DFT results

| crystal | space group | system | method | remark | result |
|---|---|---|---|---|---|
| In2Ga2Se3Te | Pm | - | r²SCAN+D3(BJ) | - | electron effective mass 0.12 mₑ |
| Ti10PtSb5 | I422 | - | PBEsol | - | electronic density of states near the Fermi level (within about 0.4 eV) 0.936 states/eV per atom |
| TiRh5Ga4 | P4/mmm | (110) surface, 4.2 Å film | HSE06 | - | calculated Eg 0.00 eV |
| AlVO4 (aluminium vanadate) | Cmcm | - | WC | doubtful | electron effective mass 2.25 mₑ |
| NiSnTe4 | P2/m | neutral Sn vacancy defect (Vac_Sn), 24-atom host supercell | GAM | - | electronic density of states near the Fermi level (within about 0.4 eV) 0.563 states/eV per atom |
| InAl4P2As3 | Cm | neutral As vacancy defect (Vac_As) (site 3 of 3), 30-atom host supercell | r²SCAN+rVV10 | doubtful: the run may have ended in a false, metastable or unconverged electronic or spin state | total spin moment ms of the cell 0.333 μB; maximum atom-resolved spin moment 0.040 μB |
| CdZn6S7 | R3m | neutral H interstitial, 42-atom cell | N12 | doubtful: the moment doesn't fit the electron count, so bands are partly filled on this k-mesh | total spin moment ms of the cell 0.836 μB; maximum atom-resolved spin moment 0.148 μB |
| BaPbHgO2Br2(010) | Cm | 10.3-Å-thick slab | HISS+SOC | - | ionization energy 6.23 eV |
| La4PtNi3 | Pmm2 | - | PET-OMat-S (machine-learned potential) | - | arithmetic mean of the Voigt and Reuss shear moduli 11.86 GPa; E_VRH 33.38 GPa; frequency of the highest optical mode at Γ in the computed cell 125.4 cm⁻¹; Poisson's ratio from the Hill-averaged bulk and shear moduli 0.406; polycrystalline longitudinal sound velocity 3.034 km s⁻¹; speed of sound (shear waves, polycrystal) 1.204 km s⁻¹ |
| ordered AlP0.5As0.5 | Pmn2_1 | - | PBEsol | - | average volume per atom 21.7 Å³/atom |
| ordered Sb2Se0.5Te2.5 | P2/m | 2D slab, 1-layer | r²SCAN+rVV10 | - | conduction band minimum below the vacuum level 4.29 eV |
| V5W2Cr | I4/mmm | - | r²SCAN | - | cell parameter a 4.269 Å; length of lattice vector c 11.95 Å; crystal density 10.29 g/cm^3; ⟨dNN⟩ 2.587 Å; shortest nearest-neighbor distance 2.574 Å |
| Ti2Au(001) | I4/mmm | 16.7-Å-thick slab | HSE06 | - | vacuum work function 4.22 eV |
| monoclinic V6C5(110) | C2/m | 8.4-Å-thick slab | HSE06 | doubtful: it includes the strain energy of another functional's geometry | surface energy 3.10 J m-2 |
| In3AlAsSb3 | Pmm2 | Ge substituting for Al, 1 in 4 | AM05 | doubtful: it includes the strain energy of another functional's geometry | energy of substitution 0.82 eV |
| Ti2InS | R3m | neutral O interstitial, 28-atom cell, from the pure elements | MACE-MPA-0 (machine-learned potential) | - | defect formation enthalpy ΔHf -3.02 eV |
| EuZn2Sn2(100) | P4/nmm | 4.5-Å-thick slab | PBEsol | - | ⟨dNN⟩ 2.782 Å; separation of the film's two opposite outermost atomic planes 2.989 Å; shortest nearest-neighbor distance 2.659 Å |
| In3Ga4P5As2 | R3m | Si-for-Ga substitution (Si_Ga) (site 3 of 4), sublattice concentration 1/12 | r²SCAN | doubtful | total spin moment ms of the cell 0.076 μB; maximum atom-resolved spin moment 0.007 μB |
| CdI2-type silicon disulfide | P-3m1 | Au-for-Si substitution (Au_Si), sublattice concentration 1/9 | r²SCAN+D3(BJ) | - | energy of substitution 2.83 eV |
| Ag3Cu4 | R3 | - | HSE06 | - | electronic density of states near the Fermi level (within about 0.4 eV) 0.230 states/eV per atom |
| BaGa3Si | I4mm | neutral Si vacancy defect (Vac_Si), 45-atom cell, μi = μi(pure element) | SOGGA | doubtful: it includes the strain energy of another functional's geometry | defect formation enthalpy ΔHf 1.39 eV |
| Mg3Y2Co2(100) | Cmmm | 5.6-Å-thick slab | r²SCAN | - | vacuum work function 3.50 eV |
| ordered Ga0.6Al0.4N | Imm2 | Cd-for-Ga substitution (Cd_Ga) (site 1 of 2), sublattice concentration 1/15 | PBEsol | doubtful | total spin moment ms of the cell 0.393 μB; maximum atom-resolved spin moment 0.085 μB |
| AgIn2AsS2 | I-4m2 | - | r²SCAN | - | cell parameter a 4.169 Å; length of lattice vector c 17.87 Å |